First-principles data

ligand-exchange pathway from TiH2I2 + BH3 to TiH3I + BH2I in the gas phase by ωB97X-D3(BJ) => Ti-I distance (reacting bond in the first reactant) 2.50 Å, Ti-I Mayer bond order (reacting bond in the first reactant) 1.24, Hirshfeld charge on the Ti in the first reactant 0.34 e, B-H distance (reacting bond in the second reactant) 1.20 Å, B-H Mayer bond order (reacting bond in the second reactant) 0.98, Hirshfeld charge on the B in the second reactant 0.18 e